{"formula": "H2O on amorphous Si3N4 bearing F and NH at 4.3 and 4.3 per nm², respectively", "case": "coverage 0.86 per nm², intact", "xc": "rev-vdW-DF2//r2SCAN+rVV10", "remark": "not checked against measurements; one small patch, and a learned potential made the glass; the surface is metastable, as it has a lower form; at best metastable, as a reacted form is lower in r2SCAN+rVV10", "E_ads (negative for stable adsorption) [eV]": -0.56}
{"formula": "MoOI2 adsorbed on Si-terminated t-MoSi2(112)", "xc": "optB88-vdW//rev-vdW-DF2", "remark": "the same calculation in rev-vdW-DF2 missed its lab check; some starts fell apart, so it may be short-lived", "adsorption energy (negative values indicate binding) [eV]": -4.49, "ΔEf [Mo(s), HI(g), H2O(g), H2(g) reference] [eV]": -3.83}
{"formula": "HfCl4 adsorbate on a GaN(10-10) slab whose top Ga each carry one F and whose top N each carry one H", "case": "coverage 1.01 per nm², intact", "xc": "ωB97M-V//r2SCAN+rVV10", "remark": "not checked against measurements; at best metastable, as a reacted form is lower in r2SCAN+rVV10", "E_ads (negative for stable adsorption) [eV]": -1.78}
{"formula": "SiH3(NMe2) adsorbed on fluorinated monoclinic HfO2(-111), with 18.3 F per nm²", "case": "coverage 0.76 per nm², intact", "xc": "RPA+rSE@PBEsol//r2SCAN+rVV10", "remark": "not checked against measurements; the surface is metastable, as it has a lower form; a bond of the surface opens", "E_ads (negative for stable adsorption) [eV]": -1.05}